Simulation summary

optB88-vdW predicts that the neutral point defect Rh_{Ge} (site 1 of 3) in La₂Ir₃RhGe₄ in No. 115 (30-atom cell) has a density of states within about 0.4 eV of the Fermi level of 0.578 states/eV per atom.

MS-PBEl gives Pb substituting for Mg (6-fold site) in SrMg5 in P6/mmm (3.33% Pb) a density of states within about 0.4 eV of the Fermi level of 0.523 states/eV per atom.

MS-PBEl gives Hf₄GaAsN₂ in No. 187 a density of states within about 0.4 eV of the Fermi level of 0.295 states/eV per atom.

HSE gives Gd₆BiO₁₂ in No. 148 a density of states within about 0.4 eV of the Fermi level of 0.160 states/eV per atom, a spin polarisation near the Fermi level of 99.25 % and a largest spin moment on one atom of 6.910 μB.

HISS gives the point defect Mn_{Ti} (site 1 of 2) in Ti₃Pt₂PdZn₂Al in No. 38 (11.1% Mn) (remark: doubtful: the cells may be in different spin or electronic states, so their differences needn't come from the stated change) a density of states within about 0.4 eV of the Fermi level of 0.315 states/eV per atom.

DFT-LDA predicts that the neutral point defect V_{Y} (6-fold site) in Y₃Zr₂N₄ in No. 164 (36-atom cell) has a density of states within about 0.4 eV of the Fermi level of 0.466 states/eV per atom.

r²SCAN gives TmFe4Cu3O12 in Im-3 (remark: doubtful) a density of states within about 0.4 eV of the Fermi level of 0.422 states/eV per atom, a spin polarisation near the Fermi level of -35.68 % and a largest spin moment on one atom of 3.329 μB.

r²SCAN gives Au substituting for Ni in MnNi2Zn in Fm-3m (1 in 16) a density of states within about 0.4 eV of the Fermi level of 0.399 states/eV per atom, a spin polarisation near the Fermi level of -23.03 %, a net spin moment of the cell of 40.23 μB and a largest spin moment on one atom of 3.775 μB.

HSE06+D3(BJ) gives the neutral point defect Vac_{S} (site 6 of 7) in Mo₂V₂S₇Te in No. 156 (36-atom cell) a density of states within about 0.4 eV of the Fermi level of 0.095 states/eV per atom, a spin polarisation near the Fermi level of -4.05 %, a net spin moment of the cell of 4.335 μB and a largest spin moment on one atom of 1.188 μB.

r²SCAN-L predicts that SnSiGe₂C in No. 8 has a density of states within about 0.4 eV of the Fermi level of 0.129 states/eV per atom.

WC predicts that the neutral point defect Mgᵢ in MgAu₈Al₂ in No. 2 (33-atom cell) has a density of states within about 0.4 eV of the Fermi level of 0.225 states/eV per atom.

HISS gives C substituting for N in ScZrN2 in R-3m (1 in 14) a density of states within about 0.4 eV of the Fermi level of 0.177 states/eV per atom.